Simulation summary

DFT-HSE06 gives oxygen vacancy in amorphous In–Ga–Zn–O (In:Ga:Zn = 2:3:1) (mean over 10 sites with 1 In + 2 Ga around the O site) (remark: a learned potential made the glass; not checked against measurements) a minimum single-hop barrier for vacancy migration, q = +2 of 0.70 eV.
DFT-HSE06 predicts that oxygen vacancy in amorphous In–Ga–Zn–O (In:Ga:Zn = 1:3:2) (mean over 4 sites with 2 Ga + 1 Zn around the O site) (remark: a learned potential made the glass; not checked against measurements) has a minimum single-hop barrier for vacancy migration, q = +2 of 0.48 eV.
DFT-r2SCAN gives V_OH defect (one H inside an O vacancy) in a-In-Ga-Zn-O with In:Ga:Zn = 2:1:2 (mean over sites) (remark: a learned potential made the glass; not checked against measurements) a lowest saddle-point energy relative to the initial site for one H hop between metals, q = +1 of 1.72 eV.
DFT-HSE06 gives an O vacancy holding one H in amorphous In-Zn oxide (In:Zn = 5:1) (mean over sites) (remark: a learned potential made the glass; not checked against measurements; in r2SCAN it would probably ionise first at some sites) a lowest saddle-point energy relative to the metal-bound H state for a single hop to a hydroxyl, q = +1 of 1.16 eV.
DFT-HSE06 predicts that oxygen vacancy (V_O) in amorphous gallium zinc oxide with Ga:Zn = 2:1 (mean over 12 sites with 2 Ga + 1 Zn around the O site) (remark: a learned potential made the glass; not checked against measurements; in r2SCAN it would probably ionise first at most sites; a larger cell would probably lower r2SCAN's barrier at some sites) has a minimum single-hop barrier for vacancy migration, q = 0 of 2.08 eV.
DD-PBE0 gives an O vacancy holding one H in amorphous In-Zn oxide (In:Zn = 1:1) (mean over sites) (remark: a learned potential made the glass; not checked against measurements; in r2SCAN it would probably ionise first at some sites) a lowest saddle-point energy relative to the metal-bound H state for a single hop to a hydroxyl, q = +1 of 1.25 eV.
DD-PBE0 gives an interstitial H2 molecule in amorphous In-Ga-Zn oxide (In:Ga:Zn = 10:1:1) (mean over sites beside voids) (remark: a learned potential made the glass; not checked against measurements) a lowest elementary-step barrier from H2 to a metal-bound hydrogen atom and a hydroxyl group in the 0 charge state of 0.43 eV and a lowest single-jump migration energy Em of H2 (charge 0) of 1.03 eV.
HSE06 (relaxed in HSE06) gives hydrogen interstitial (H_i) in a-In-Ga-Zn-O with In:Ga:Zn = 5:1:6 (mean over sites) (remark: a learned potential made the glass; not checked against measurements; only 8 of 28 sites gave a value; in r2SCAN it would probably ionise first at some sites; a larger cell would probably lower r2SCAN's barrier at most sites) a lowest saddle-point energy relative to the metal-bound H state for a single hop to a hydroxyl, q = -1 of 1.23 eV.
HISS predicts that interstitial H in amorphous In-Zn oxide (In:Zn = 1:5) (mean over sites) (remark: a learned potential made the glass; not checked against measurements; in r2SCAN it would probably ionise first at some sites; a larger cell would probably lower r2SCAN's barrier at some sites) has a lowest saddle-point energy relative to the initial site for one H hop between metals, q = -1 of 1.08 eV.
DD-PBE0 gives oxygen vacancy in amorphous In–Ga–Zn–O (In:Ga:Zn = 1:3:6) (mean over sites) (remark: a learned potential made the glass; not checked against measurements; in r2SCAN it would probably ionise first at most sites; a larger cell would probably lower r2SCAN's barrier at most sites) a minimum single-hop barrier for vacancy migration, q = 0 of 1.75 eV.
DD-PBE0 predicts that low-density amorphous InGaZnO4 (mass density 4.75 g/cm³) containing an H_i defect (mean over sites) (remark: a learned potential made the glass; not checked against measurements; in r2SCAN it would probably ionise first at some sites) has a lowest saddle-point energy relative to the initial site for one H hop between metals, q = -1 of 0.73 eV.
HSE06 (relaxed in HSE06) gives oxygen vacancy (V_O) in amorphous indium zinc oxide with In:Zn = 2:1 (mean over sites) (remark: a learned potential made the glass; not checked against measurements) a minimum single-hop barrier for vacancy migration, q = +2 of 0.63 eV.
DFT-HSE06 predicts that an O vacancy holding two H in amorphous In-Ga-Zn oxide (In:Ga:Zn = 3:1:1) (mean over sites) (remark: a learned potential made the glass; not checked against measurements) has a lowest saddle-point energy relative to the initial site for one H hop between metals, q = 0 of 0.62 eV and a smallest single-jump barrier from two H on metal atoms to one on a metal and one in an OH group in the 0 charge state of 1.33 eV.
DFT-HSE06 predicts that an O vacancy holding one H in amorphous In-Ga-Zn oxide (In:Ga:Zn = 1:1:2) (mean over 3 sites with 1 Ga + 2 Zn around the site) (remark: a learned potential made the glass; not checked against measurements) has a lowest saddle-point energy relative to the metal-bound H state for a single hop to a hydroxyl, q = +1 of 1.27 eV and a lowest saddle-point energy relative to the initial site for one H hop between metals, q = +1 of 1.78 eV.
DFT-HSE06 predicts that an O vacancy holding one H in amorphous In-Ga oxide (In:Ga = 2:1) (mean over 4 sites with 4 In around the site) (remark: a learned potential made the glass; not checked against measurements; in r2SCAN it would probably ionise first at some sites) has a lowest saddle-point energy relative to the metal-bound H state for a single hop to a hydroxyl, q = +1 of 1.24 eV.
DFT-HSE06 predicts that H_i in a-Ga-Zn-O (Ga:Zn = 1:1) (mean over 3 sites with 1 Ga around the site) (remark: a learned potential made the glass; not checked against measurements; in r2SCAN it would probably ionise first at some sites) has a lowest saddle-point energy relative to the initial site for one H hop between metals, q = -1 of 1.13 eV.